DFT results

| Formula | Symmetry | Case | Method | Remark | Result |
|---|---|---|---|---|---|
| β-Si3N4(10-10) with 4.5 NH2 and 4.5 NH per nm² | - | etch step (*N)2SiF2 + HF(g) → (*N)SiF3 + *NH (HF breaking the Si-N back bond, with a neighbouring group of the surface as the proton's relay; once the site has reacted with 1 HF), 1.32 nm² cell | r2SCAN+rVV10 | - | energy of the highest occupied state of the initial slab, referenced to vacuum -4.94 eV; vacuum-aligned LUMO level of the starting slab -0.83 eV; outward dipole moment of the cell with the products adsorbed, relative to the unreacted surface 0.05 e Å |
| bare GaN (10-10) substrate | - | surface Ga atom (bonded to 3 N, and to N of the adsorbate; level with the adsorbate-free surface's top heavy atom; Ga-N 1.92 to 1.96 Å, Ga-adsorbate N 1.96 Å) beside intact adsorbed Ti(NMe2)4, adsorbed at a surface density of 1.01 × 10¹⁴ per cm² | r2SCAN on r2SCAN+rVV10 geometries | partly dissociated, with a bond stretched by over 18% | ground-state q_Bader(Ga) 1.62 e; final-state Bader charge of Ga, including the core-hole charge 1.92 e |
| SiCl3 adsorbed on Si-terminated PtSi(011) (axes b < a < c) precovered with 5.1 Cl per nm² | - | 1.58 nm² cell | rev-vdW-DF2 | the surface itself rearranges; the layer rearranges into a higher form than its reference, and a lower one may exist | net Bader charge of the adsorbate -0.07 e; work-function difference between the surface with and without the adsorbate 0.06 eV; maximum harmonic vibrational wavenumber of the adsorbate 559 cm⁻¹ |
| monoclinic HfO2 | P21/c | Ca on Hf's site next to interstitial Cu, charge +2, spin 1/2, about C1 symmetry, nucleus: O with 3 Hf at 2.02 to 2.11 Å, 4.91 Å from the atom with the most spin | HSE06 | - | ¹⁷O A-tensor eigenvalue of smallest magnitude 0.39 MHz; ¹⁷O A-tensor eigenvalue of intermediate magnitude 0.61 MHz; largest-magnitude principal value of the ¹⁷O hyperfine tensor -10.0 MHz; core-polarisation term of the isotropic ¹⁷O HFCC 2.90 MHz |